| compound | symmetry | system | theory | result |
|---|---|---|---|---|
| FrCs3H4O4 | P1, No. 1 | P1 atomic arrangement with 50% mixed pairs | PBEsol | calculated bandgap energy 3.65 eV |
| Pd3Co5 | Pmm2 | - | BEEF-vdW | net magnetic moment μ 1.25 μB per atom |
| NbMn2Te6 | C2/m, No. 12 | -1.6% biaxial strain parallel to (010) | rVV10 | cell parameter a 14.81 angstrom; b-axis lattice constant 3.795 angstrom; cell length c 8.817 angstrom; density ρ 6.891 g/cc; ⟨dNN⟩ 2.664 angstrom; shortest Mn–X distance (X in the first shell) 2.616 angstrom |
| Nb2Ti2BiSb | I4mm, No. 107 | - | PBEsol | volume 19.9 Å3/atom |